DFT results

crystal & space group & case & theory & result \\
\hline
D022 VAl₃ & - & Al-site Zr (Zr_Al) (site 2 of 2), 16.7% Zr doping & r2SCAN & unit-cell edge length a 3.879 angstrom; unit cell dimension c 8.481 angstrom; mean distance between the dopant and its 12 nearest neighbours 2.829 angstrom; relative change in mean atomic volume 10.47 % \\
MgNd2TiO6 & P21/c & - & HSE06 & computed bandgap energy 4.84 eV \\
La₄N₂O₃ & #12 & neutral O self-interstitial (Oᵢ), 45 atoms/cell & vdW-DF & computed max. energy gap near EF 1.698 eV; computed E_LUMO − E_HOMO 1.698 eV \\
HfV8Mo3 & P3m1 & Mn substituting for V (site 4 of 4), 1 in 24 & HISS & mean density of states in a window of roughly ±0.4 eV centred on EF 0.388 states/eV per atom \\
sillimanite (Al2SiO5) & Pnma & Bi substituting for Si, 1 in 4 & HSE06 & unit-cell edge length a 7.877 angstrom; b 5.873 angstrom; unit cell dimension c 7.424 angstrom; mean distance between the dopant and its 4 nearest neighbours 2.056 angstrom; relative change in mean atomic volume 3.305 % \\
SrRh2SiAs & I4mm & neutral Si-on-Rh antisite, 25-atom cell & PBEsol & mean density of states in a window of roughly ±0.4 eV centred on EF 0.463 states/eV per atom \\
PbO₂(110) surface & #12 & thickness t = 8.8 Å & LDA & EA 6.67 eV \\
ScGa₃Al₃N₇ & #8 & - & PBEsol0 & computed max. energy gap near EF 4.816 eV; computed E_LUMO − E_HOMO 4.816 eV \\
Rb₂CaZn₂S₄(010) surface & #12 & thickness t = 4.0 Å & HSE06 & average nearest-neighbor distance ⟨dNN⟩ 2.491 angstrom; vertical distance between the film's topmost and bottommost nuclei 4.028 angstrom; closest atom–atom distance 2.181 angstrom \\
Sr₃Ti₂SnO₉ & #164 & - & HSE06 & computed max. energy gap near EF 4.188 eV; computed E_LUMO − E_HOMO 4.188 eV \\
Ba₅SrSO₅ & #8 & - & r2SCAN & alloy formation enthalpy from the C2/m parent compounds Ba₅SrO₆ and Ba₅SrS₆ 64.08 meV per atom \\
Ca₃Pd₂Au₇(100) surface & #12 & thickness t = 9.0 Å & MS0 & electron work function 3.92 eV \\
Ba₂MgAu₄Ge₃ & #115 & neutral Au antisite on the Ge site (Au_Ge) (4-fold site), 30 atoms/cell & PBEsol & mean density of states in a window of roughly ±0.4 eV centred on EF 0.493 states/eV per atom \\
Ta₄FeCo & #97 & - & SevenNet-0 (machine-learned potential) & elastic constant C44 44.77 GPa; Poisson's ratio νH in the Hill approximation 0.408; isotropic aggregate VP 4.395 km/s; polycrystalline transverse sound velocity 1.729 km/s; Debye temperature ΘD from the average sound velocity 233.6 K \\
wurtzite-derived ZnSiN₂ & - & - & DD-RSH-CAM & computed max. energy gap near EF 5.662 eV; computed E_LUMO − E_HOMO 5.662 eV \\
Hf₂ZnC & #166 & - & PBEsol & mean density of states in a window of roughly ±0.2 eV centred on EF 0.413 states/eV per atom; mean carrier speed at the Fermi energy 4.266 10⁵ m/s; Voigt–Reuss–Hill shear modulus 79.21 GPa; E_VRH 198.0 GPa; elastic constant C11 303.6 GPa; elastic constant C12 72.74 GPa \\